Calculated properties

At the r²SCAN+rVV10 level, monoclinic Cs6I2Br3 (C2/m) shows an electrons outside the atoms per formula unit of 0.41.
According to r²SCAN+rVV10, C5H4N2O5Pb (P21/c) has an elastic constant (C44) of 13.7 GPa, an elastic constant (C55) of 12.2 GPa, an elastic constant (C66) of 15.7 GPa, an elastic constant (C15) of 18.0 GPa, an elastic constant (C25) of 9.7 GPa and an elastic constant (C35) of 4.0 GPa.